First-principles data

## Sn4S7Se [Cm], As substituting for S (site 3 of 7), 7.14% As
optB88-vdW results
net magnetic moment of the simulation cell (spin only): 1 μB
highest spin moment of any atom: 0.419 μB

## ReSTe [I-4m2], neutral interstitial F atom, cell size N_atoms = 24
SCAN results
computed energy of the lowest unoccupied state relative to the highest occupied state: 0.000 eV

## lonsdaleite (C), (0001) surface plane, hydrogen-terminated film, 6.2 Å thick
HSE06@PBE results
computed band gap Eg: 3.4 eV
experiment: bulk C (diamond, Fd-3m): band gap 5.45 eV

## NbMoReS6 [Cm], freestanding sheet, 2-layer-thick film
PBE+D3(BJ) results
remark: doubtful
ionization potential: 5.3 eV